Simulation summary

Calculations on zinc-blende ZnSe (+3.6% biaxial strain in the (001) plane) with PBEsol (remark: doubtful) yield a low-frequency dielectric constant of 11.0. In the lab, unstrained ZnSe (zincblende, F-43m) shows a static permittivity of 9.2.
Calculations on InGaN2 (R-3m) with PBEsol (remark: doubtful) yield a low-frequency dielectric constant of 49.6.
Calculations on ThTi2O6 (C2/c) (+1% uniaxial strain along [010], other dimensions held) with PBEsol yield a low-frequency dielectric constant of 36.1.
With PBEsol, we obtain for cubic NaCl (#225) (on the lattice of NaBr) a low-frequency dielectric constant of 11.5. Experimentally, unstrained NaCl (halite, Fm-3m) has a static permittivity of 5.9 (at 1 MHz).